Crystal; Symmetry; Case; Theory; Result
Hf5C2; #166; -; DFT (r2SCAN); E_form -0.64 eV atom⁻¹
CaMg3Cd2Bi4; #12; -; r2SCAN+rVV10; cell volume per atom 28.9 Å³/atom
MoSiO5; #4; -; r2SCAN+rVV10; magnetization M 0.00 μ_B/atom
Mn22SnB6; #225; -; DFT (r2SCAN); magnetization M 0.13 μ_B/atom
Sc6Ni8Ir8Si7; #225; (100) facet, without spin polarization; DFT (r2SCAN); surface energy γ 2.29 J m⁻²
Co3NiAlSi3; #1; -; DFT (r2SCAN); bulk modulus K 222 GPa
Ti2Ru5B4; Pbam; no spin; DFT (r2SCAN); cell volume per atom 11.1 Å³/atom
CsScO2; Cmce; -; hybrid DFT (HSE06); magnetization M 0.00 μ_B/atom
Cu2SnTaTe5; #13; -; r2SCAN+rVV10; cell volume per atom 28.7 Å³/atom
Y2TiSnO6; #11; -; r2SCAN+rVV10; "volumetric mass density 5.24 g/cc; energy above the lowest-energy combination of other phases 35 meV per atom; cohesive energy 6.73 eV atom⁻¹"
ScVWO7; #12; -; r2SCAN+rVV10; magnetization M 0.00 μ_B/atom
CsCuHfS3; #63; -; DFT (r2SCAN); "modulus of elasticity in shear 30 GPa; Young's modulus 73 GPa"
HoRh3B; #221; -; DFT (r2SCAN); E_form -0.88 eV atom⁻¹
Mn2Rh2S5; C2/m; -; r2SCAN+rVV10; E_form -0.79 eV atom⁻¹
Li7CdMn6Se7Br7; P3; -; r2SCAN+U+rVV10; "modulus of elasticity in shear 10 GPa; Young's modulus 27 GPa"
B2TeS2; #2; -; r2SCAN+rVV10; cell volume per atom 19.5 Å³/atom